DFT results

α-cristobalite SiO2(101) with 4.9 single silanols per nm², etch step (*O)2SiF2 + NH3(g) → (*O)SiF2(NH2) + *OH (NH3 breaking the Si-O back bond; once the site has reacted with 1 HF), 1.63 nm² cell by rev-vdW-DF2//r²SCAN+rVV10 (remark: r2SCAN+rVV10 missed its lab check on barriers) → barrier height ΔE‡ above the adsorbed pre-reaction complex 1.37 eV, transition-state energy relative to the separated reactants 0.68 eV, energy barrier for the reverse reaction 0.44 eV
otherwise H-passivated Si(001)-2×1 surface, reaction Si2H5* → SiH* + SiH4(g) (elimination from an adsorbed fragment; the group's SiH3 leaves with one of its own H atoms) at the two atoms of one dimer (Si-Si2H5 and Si-H), 2.36 nm² supercell by RPBE//r²SCAN+rVV10 (remark: not checked against measurements) → activation energy E$_a$ 1.95 eV, energy barrier of the reverse surface reaction, from adsorbed products -0.04 eV, effective energy barrier including the desorption step (largest climb from any state to any later state) 1.98 eV